o-hafnium(IV) oxide (Pca2_1), +0.5% [100] uniaxial strain / PET-OMAD-S (machine-learned potential) / average lattice thermal conductivity at 300 K: 10.27 W/m·K / isotopically pure lattice thermal conductivity κ_pure at 300 K, averaged over x, y and z: 10.30 W/m·K [experiment: unstrained HfO2 (phase not stated): thermal conductivity 1.7 W/(m K)]
Ti6InSn (P-6m2) / MACE-MPA-0 (machine-learned potential) / GH: 16.71 GPa / VRH Young's modulus: 47.81 GPa / C11: 141.9 GPa / C12: 135.3 GPa / C13: 70.48 GPa / C33: 203.9 GPa
MgHgSnPbP4 (I-4) / MS2 / theoretical Eg: 0.42 eV
ordered V2Si0.5Sn0.5C (P-6m2) / r²SCAN / heat of formation: -0.49 eV/atom
V4Ni (C2/m), (001) biaxial strain, ε = +1.5% / r²SCAN / maximum first-shell bond length around nickel: 2.955 angstrom / out-of-plane strain normal to (001): -1.412 %
RuGe2 (C2/m) / HSE03 (remark: without LO-TO splitting) / highest phonon wavenumber at q = 0 (without LO–TO splitting): 345 cm-1
Sm2CuAl (P4/mmm) / HSE06 / DOS within ~0.4 eV of EF: 0.783 states/eV per atom / spin polarization near EF: 27.14 % / highest spin magnetic moment among all atomic sites: 5.852 Bohr magnetons
Na2PdO2 (R-3m) / HSE06 (remark: without LO-TO splitting) / highest phonon wavenumber at q = 0 (without LO–TO splitting): 370 cm-1
ordered Ta0.5Nb0.5Co2Al3 (I4/mmm), (100) biaxial strain, ε = -1% / HSE06 / cell volume per atom: 12.7 Å³ per atom
ordered Sc0.5In0.5N (P3m1) / r²SCAN / cell volume per atom: 15.0 Å³ per atom
BaSrCaFeS6 (F-43m) / HSE06 / DOS within ~0.2 eV of EF: 0.279 states/eV per atom / spin polarization near EF: -44.36 % / highest spin magnetic moment among all atomic sites: 3.080 Bohr magnetons
W5Ru3 (Pm), in the unit cell of W5Mo3 / HSE06 / theoretical Eg: 0.00 eV